First-principles data

Calculations on palmierite-type barium orthovanadate (+0.5% uniaxial strain along [1-100]) with HSE06 yield a computed VBM–CBM gap of 5.3 eV. Experimentally, unstrained Ba3V2O8 (rhombohedral, R-3m) has an optical gap of 4.0 eV (fundamental absorption boundary, optical absorption). Calculations on Ru1 Sn8 in P-62m with r2SCAN+rVV10 yield a cell volume per atom of 25 Å³/atom. Calculations on Nb4 Ti1 in I4/m with MACE-MPA-0 (machine-learned potential) yield a c44 of 9.28 GPa, a Poisson's ratio ν_H in the Hill approximation of 0.435, a speed of sound (longitudinal, polycrystalline) of 4.662 km/s, a polycrystalline shear wave velocity of 1.583 km/s and an elastic Debye temperature θ_D of 204.1 K. With LDA+SOC, we obtain for Nb1 Pt2 in Immm a DOS within ~0.2 eV of E_F of 0.566 states/eV per atom and a Fermi velocity averaged over the Fermi surface of 5.753 10⁵ m/s.